NaV2O4 [Pmmn] was studied in Meep, on r²SCAN+U with the gap of HSE06, where its wire grid's extinction ratio at 248 nm equals 7.2 dB and its wire grid's transmittance at 248 nm equals 77 %.

Ta2VO6 [P42/mnm] (gap: own, wavelength: 248, period: 100, width: 30, height: 150) was studied in Meep, on r²SCAN, where its wire grid's extinction ratio at 248 nm equals 21.2 dB and its wire grid's transmittance at 248 nm equals 48 %.

LuVO3 perovskite was studied in Meep, on r²SCAN+U with the gap of HSE06, where its wire grid's extinction ratio at 248 nm equals 4.5 dB and its wire grid's transmittance at 248 nm equals 85 %.

pyrochlore Lu2V2O7 [Fd-3m] was studied in Meep, on r²SCAN+U with the gap of HSE06, where its wire grid's extinction ratio at 248 nm equals 17.7 dB and its wire grid's transmittance at 248 nm equals 56 %.

Within Meep, on r²SCAN, Bi2IrO6 [P42/mnm] is found to have a wire grid's extinction ratio at 248 nm of 23.4 dB and a wire grid's transmittance at 248 nm of 50 %.

Sr2Bi2O2Te3 [C2/m] was studied in Meep, on r²SCAN with the gap of HSE06, where its wire grid's extinction ratio at 248 nm equals 16.3 dB and its wire grid's transmittance at 248 nm equals 40 %.